Computed values

fcc Ir Σ3(111)[1-10] symmetrical tilt grain boundary with H solute (most stable interstitial site, one solute atom per 0.77 nm²) was studied in r²SCAN (remark: this method missed its lab check), where its segregation energy from an interstitial site in bulk Ir (negative if bound) equals -0.01 eV.